Ga2InO6Sc [R3, no. 146], (0001)-plane biaxial strain: -1.5% by GGA-PBE => electron band mass 0.31 m0
Li6MgF8 [Fm-3m], -1% biaxial strain in the (110) plane by GGA-PBEsol => electron band mass 0.74 m0